DFT results

An In atom (bonded to 5 O and 1 H; to 6 O without the defect; 1.96 Å from the defect) at interstitial H (charge -1; as H on metal; nearest metals In at 1.8 Å, In at 2.0 Å, Ga at 2.8 Å, Ga at 2.8 Å and In at 3.2 Å) in amorphous InGaO_x (In/Ga = 1/5) was studied in HSE06 on r2SCAN geometries (remark: such values missed their lab check, which had only other elements; a learned potential made the glass; usually not the lowest form at this charge; includes a lasting rearrangement of the glass), where its ¹¹⁵In quadrupolar coupling constant C_Q equals 273 MHz.
An In atom (bonded to 5 O at 2.03 to 2.26 Å) in amorphous InZnO_x (In/Zn = 5/1) (pristine structure from quench run 6) was studied in LAK on r2SCAN geometries (remark: such values missed their lab check, which had only other elements; a learned potential made the glass), where its ¹¹⁵In quadrupolar coupling constant C_Q equals 150 MHz.
Within LAK on r2SCAN geometries, an In atom (bonded to 6 O; to 5 O without the defect; 3.43 Å from the defect) at interstitial H (charge -1; as H on metal; nearest metals Zn at 1.6 Å, In at 1.9 Å, In at 2.8 Å, Ga at 3.1 Å and In at 3.4 Å) in amorphous multicomponent oxide with In, Ga and Zn cations in a mole ratio of 3:2:1 (remark: such values missed their lab check, which had only other elements; a learned potential made the glass; usually not the lowest form at this charge; includes a lasting rearrangement of the glass) is found to have a ¹¹⁵In quadrupolar coupling constant C_Q of -151 MHz.
Within HSE06 on r2SCAN geometries, an In atom (bonded to 6 O; 2.48 Å from the defect) at interstitial H (charge +1; as a hydroxyl; nearest metals In at 2.5 Å, Zn at 2.5 Å, Zn at 2.5 Å, Ga at 2.8 Å and Zn at 3.1 Å) in amorphous form of InGaZnO₄ (remark: such values missed their lab check, which had only other elements; a learned potential made the glass) is found to have a ¹¹⁵In quadrupolar coupling constant C_Q of 268 MHz.
Within r2SCAN, an In atom (with a share of the trapped electrons; neighbours O at 2.08, 2.14, 2.23 and 2.28 Å; nearest metal In at 2.76 Å; 2.11 Å from the defect) at an O vacancy with one H 3.6 Å away (charge -1; as H on metal; the missing O was bonded to 2 In and 1 Zn; the metals nearest to the vacant site are In at 1.6 Å, In at 2.1 Å, In at 2.2 Å, Zn at 2.6 Å and Zn at 3.1 Å) in amorphous multicomponent oxide with In, Ga and Zn cations in a mole ratio of 3:1:1 (remark: such values missed their lab check, which had only other elements; a learned potential made the glass; it may ionize in a larger cell; metals trap two of the electrons, and in HSE06 such forms are almost never as stable as charge +1) is found to have a ¹¹⁵In quadrupolar coupling constant C_Q of -241 MHz and a η (EFG) of 0.07.
An In atom (bonded to 6 O; 3.21 Å from the defect) at an O vacancy holding one H (charge -1; as H on metal; the missing O was bonded to 1 In and 2 Ga; nearest metals Ga at 1.7 Å, Ga at 1.9 Å, In at 1.9 Å, In at 3.2 Å and In at 3.3 Å) in amorphous InGaO_x (In/Ga = 2/1) was studied in HSE06 on r2SCAN geometries (remark: such values missed their lab check, which had only other elements; a learned potential made the glass; it may ionize in a larger cell; metals trap two of the electrons, and in HSE06 such forms are almost never as stable as charge +1), where its ¹¹⁵In quadrupolar coupling constant C_Q equals -205 MHz.
Within HSE06 on r2SCAN geometries, an In atom (bonded to 5 O; 2.82 Å from the defect) at interstitial H (charge -1; as a hydroxyl; nearest metals Ga at 2.4 Å, Zn at 2.5 Å, Ga at 2.8 Å, In at 2.8 Å and Zn at 3.0 Å) in amorphous In-Ga-Zn oxide (In:Ga:Zn = 1:4:1) (remark: such values missed their lab check, which had only other elements; a learned potential made the glass; metals trap two of the electrons, and in HSE06 such forms are almost never as stable as charge +1) is found to have a ¹¹⁵In quadrupolar coupling constant C_Q of -146 MHz.
Within r2SCAN, an In atom (with a share of the trapped electrons; neighbours O at 2.16, 2.18, 2.30 and 2.50 Å; nearest metal Ga at 2.78 Å; 3.07 Å from the defect) at an O vacancy holding one H (charge -1; as H on metal; the missing O was bonded to 3 In; nearest metals In at 2.0 Å, In at 2.1 Å, In at 2.3 Å, In at 3.1 Å and In at 3.3 Å) in amorphous In-Ga-Zn oxide (In:Ga:Zn = 4:1:1) (remark: such values missed their lab check, which had only other elements; a learned potential made the glass; metals trap two of the electrons, and in HSE06 such forms are almost never as stable as charge +1; includes a lasting rearrangement of the glass) is found to have a ¹¹⁵In quadrupolar coupling constant C_Q of -283 MHz and a η (EFG) of 0.35.
An In atom (bonded to 6 O; 3.79 Å from the defect) at an O vacancy holding one H (charge -1; as H on metal; the missing O was bonded to 2 In and 1 Ga; nearest metals In at 1.6 Å, In at 2.1 Å, Ga at 2.4 Å, Zn at 3.6 Å and In at 3.9 Å) in amorphous multicomponent oxide with In, Ga and Zn cations in a mole ratio of 10:1:1 was studied in r2SCAN (remark: such values missed their lab check, which had only other elements; a learned potential made the glass; it may ionize in a larger cell; metals trap two of the electrons, and in HSE06 such forms are almost never as stable as charge +1), where its ¹¹⁵In quadrupolar coupling constant C_Q equals -114 MHz and its η (EFG) equals 0.60.
An In atom (bonded to 5 O at 2.06 to 2.32 Å) in amorphous InGaO_x (In/Ga = 1/2) (pristine structure from quench run 3) was studied in LAK on r2SCAN geometries (remark: such values missed their lab check, which had only other elements; a learned potential made the glass), where its ¹¹⁵In quadrupolar coupling constant C_Q equals -129 MHz.
Within r2SCAN with semicore states, an In atom (bonded to 6 O at 2.06 to 2.46 Å) in amorphous In-Zn oxide (In:Zn = 1:2) (defect-free, quenched sample 7) (remark: such values missed their lab check, which had only other elements; a learned potential made the glass) is found to have a ¹¹⁵In quadrupolar coupling constant C_Q of -278 MHz.
Within r2SCAN with semicore states, an In atom (bonded to 6 O at 2.09 to 2.32 Å) in amorphous multicomponent oxide with In, Ga and Zn cations in a mole ratio of 5:1:6 (pristine structure from quench run 6) (remark: such values missed their lab check, which had only other elements; a learned potential made the glass) is found to have a ¹¹⁵In quadrupolar coupling constant C_Q of -168 MHz.
An In atom (bonded to 5 O at 2.12 to 2.22 Å) in amorphous In-Zn oxide (In:Zn = 2:1) (defect-free, quenched sample 4) was studied in LAK on r2SCAN geometries (remark: such values missed their lab check, which had only other elements; a learned potential made the glass), where its ¹¹⁵In quadrupolar coupling constant C_Q equals 244 MHz.
Within r2SCAN, an In atom (bonded to 6 O; 2.94 Å from the defect) at interstitial H (charge -1; as a hydroxyl; nearest metals In at 2.5 Å, In at 2.6 Å, In at 2.8 Å, In at 2.9 Å and In at 3.3 Å) in amorphous In2O3 (remark: such values missed their lab check, which had only other elements; a learned potential made the glass; it may ionize in a larger cell; metals trap two of the electrons, and in HSE06 such forms are almost never as stable as charge +1; the sign means little, as η is near 1) is found to have a ¹¹⁵In quadrupolar coupling constant C_Q of 189 MHz and a η (EFG) of 0.99.
Within HSE06 on r2SCAN geometries, an In atom (bonded to 6 O; 2.65 Å from the defect) at an O vacancy holding one H (charge -1; as H on metal; the missing O was bonded to 3 In and 1 Ga; nearest metals Ga at 1.9 Å, In at 2.4 Å, In at 2.6 Å, In at 2.7 Å and In at 3.1 Å) in amorphous In-Ga oxide (In:Ga = 1:1) (remark: such values missed their lab check, which had only other elements; a learned potential made the glass; it may ionize in a larger cell; metals trap two of the electrons, and in HSE06 such forms are almost never as stable as charge +1; includes a lasting rearrangement of the glass) is found to have a ¹¹⁵In quadrupolar coupling constant C_Q of -195 MHz.
An In atom (with a share of the trapped electrons; neighbours O at 2.17, 2.17, 2.25 and 2.33 Å; nearest metal In at 2.91 Å; 2.66 Å from the defect) at an O vacancy holding one H (charge -1; as H on metal; the missing O was bonded to 3 In and 1 Ga; nearest metals In at 1.9 Å, In at 2.0 Å, Ga at 2.1 Å, In at 2.7 Å and Ga at 3.7 Å) in amorphous InGaO_x (In/Ga = 3/1) was studied in HSE06 on r2SCAN geometries (remark: such values missed their lab check, which had only other elements; a learned potential made the glass; it may ionize in a larger cell; metals trap two of the electrons, and in HSE06 such forms are almost never as stable as charge +1), where its ¹¹⁵In quadrupolar coupling constant C_Q equals -201 MHz and its η (EFG) equals 0.20.
An In atom (neighbours O at 2.04, 2.05, 2.07 and 2.14 Å; nearest metal Zn at 3.03 Å; 2.16 Å from the defect) at an O vacancy (charge +2; the missing O was bonded to 1 In, 1 Ga and 1 Zn; nearest metals In at 2.2 Å, Ga at 2.3 Å, Zn at 2.4 Å, Zn at 3.2 Å and Zn at 3.3 Å) in amorphous multicomponent oxide with In, Ga and Zn cations in a mole ratio of 1:1:2 was studied in HSE06 on r2SCAN geometries (remark: such values missed their lab check, which had only other elements; a learned potential made the glass), where its ¹¹⁵In quadrupolar coupling constant C_Q equals 372 MHz and its η (EFG) equals 0.82.
Within r2SCAN, an In atom (bonded to 6 O; 3.72 Å from the defect) at an O vacancy with one H 2.1 Å away (charge -1; as H on metal; the missing O was bonded to 2 In and 1 Ga; the metals nearest to the vacant site are Ga at 1.5 Å, In at 1.7 Å, In at 2.3 Å, Ga at 3.8 Å and In at 3.9 Å) in amorphous In-Ga-Zn oxide (In:Ga:Zn = 2:1:1) (remark: such values missed their lab check, which had only other elements; a learned potential made the glass; metals trap two of the electrons, and in HSE06 such forms are almost never as stable as charge +1) is found to have a ¹¹⁵In quadrupolar coupling constant C_Q of 234 MHz and a η (EFG) of 0.31.
An In atom (bonded to 4 O; to 5 O without the defect; 2.51 Å from the defect) at an O vacancy (charge +2; the missing O was bonded to 3 In and 1 Zn; nearest metals Zn at 2.2 Å, In at 2.4 Å, In at 2.5 Å, In at 2.6 Å and In at 3.0 Å) in amorphous multicomponent oxide with In, Ga and Zn cations in a mole ratio of 5:1:3 was studied in r2SCAN (remark: such values missed their lab check, which had only other elements; a learned potential made the glass), where its ¹¹⁵In quadrupolar coupling constant C_Q equals -294 MHz and its η (EFG) equals 0.25.
Within r2SCAN, an In atom (bonded to 4 O; to 5 O without the defect; 3.75 Å from the defect) at an O vacancy (charge +2; the missing O was bonded to 1 In and 2 Ga; nearest metals In at 1.9 Å, Ga at 2.5 Å, Ga at 2.6 Å, Ga at 3.0 Å and Ga at 3.3 Å) in amorphous multicomponent oxide with In, Ga and Zn cations in a mole ratio of 2:3:1 (remark: such values missed their lab check, which had only other elements; a learned potential made the glass) is found to have a ¹¹⁵In quadrupolar coupling constant C_Q of -253 MHz and a η (EFG) of 0.15.
Within LAK on r2SCAN geometries, an In atom (bonded to 6 O; 3.81 Å from the defect) at an O vacancy (charge +2; the missing O was bonded to 2 In, 1 Ga and 1 Zn; nearest metals In at 2.0 Å, Ga at 2.1 Å, In at 2.6 Å, Zn at 2.8 Å and Zn at 3.2 Å) in amorphous In-Ga-Zn oxide (In:Ga:Zn = 3:1:2) (remark: such values missed their lab check, which had only other elements; a learned potential made the glass; includes a lasting rearrangement of the glass; the sign means little, as η is near 1) is found to have a ¹¹⁵In quadrupolar coupling constant C_Q of 159 MHz.